Computed values

At the DFT-PBEsol level, the (101̄0) facet of zincite (ZnO) (5.6 Å thick film) shows an electron affinity χ of 4.56 eV. Experiment gives it an electron affinity of 4.6 eV (single crystal, (10-10) face, sputtered and annealed, extrapolated to time zero after annealing, ARUPS).
According to DFT-r2SCAN, PtPd₃S₄ (space group No. 69) has an average distance d_avg from Pd to the 4 nearest atoms of 2.331 Å.
According to DFT-PBE, the (001) surface of rock-salt RbF (space group Fm-3m) (14.4 Å film) has a γ_surf of 0.15 J/m2.
According to DFT-PBEsol, low cristobalite (SiO₂) has a formation energy of -2.88 eV atom⁻¹. In experiments on it, the formation enthalpy is -909.5 kJ/mol (α-cristobalite, 298 K).
According to DFT-HSE06, the (001) surface of reidite (ZrSiO4) (space group I41/a) (13.3 Å film) has a calculated E_g^dir of 5.808 eV.
According to DFT-HSE06, α-PbF2 (space group Pnma) has a calculated E_g^dir of 5.899 eV. Experiment gives PbF2 (cubic, Fm-3m) a band gap of 5.0 eV.
According to DFT-PBEsol, GaInCu₂O₄(101̄0) (space group No. 164) (10.9 Å thick film) has a VBM depth below vacuum of 5.09 eV.
According to PET-OMat-S (machine-learned potential), K₄BrCl₃ (space group No. 229) has a compression modulus of 18 GPa.
According to BLYP, magnesium-site copper (site 2 of 2) in ZrMg₄N₄ (space group No. 215) (substitution level 1/16) has a M_tot per cell of 1 μ_B and a highest spin moment of any atom of 0.173 μ_B.
According to DFT-PBEsol, Ti substituting for Al in Sc2AlN3 (space group Immm) (under -1.5% of biaxial strain in the (001) plane ({110} on the underlying cubic axes), 1 in 5) has a unit-cell parameter a of 3.015 Å, a unit-cell edge length b of 4.353 Å, a cell length c of 9.238 Å, a mean distance between the dopant and its 6 nearest neighbours of 2.111 Å and a change in average atomic volume of 0.333 %.
At the DFT-PBE level, a neutral aluminum vacancy (site 2 of 3) in Al₃GaO₆ (space group No. 8) (30 atoms per supercell, pure elements as reference) shows a formation enthalpy of 12.02 eV.
According to PET-OMat-S (machine-learned potential), Pt3NiSi4 (space group Cmc21) has a formation energy of -0.62 eV atom⁻¹.
According to DFT (LDA), a neutral vacancy in Cu (space group No. 139) (biaxial ε_∥ = -0.8% on (001), 27 atoms/cell) (remark: doubtful) has a N(E) within ~0.4 eV of E_F of 0.310 states/eV per atom.
According to MACE-MPA-0 (machine-learned potential), Pb₃SSe₂(100) (space group No. 71) (4.3 Å thick film) has a γ_surf of 0.17 J/m2.
According to optB88-vdW, Ca₃BN₃(110) (space group No. 123) (12.6 Å thick film) has a VBM depth below vacuum of 2.61 eV.
At the RPBE level, InLaSr₂ (space group No. 225) shows a N(E) within ~0.4 eV of E_F of 1.551 states/eV per atom, a single-crystal elastic constant C11 of 14.31 GPa, a single-crystal elastic constant C12 of 23.65 GPa, a single-crystal elastic constant C44 of 17.31 GPa and a maximum zone-centre vibrational frequency of the computational cell of 98.49 1/cm.